Compound & Symmetry & Functional & Formation energy [eV per atom] \\
\hline
MoZn$_3$ & Pm$\bar{3}$m & r2SCAN & -0.08 \\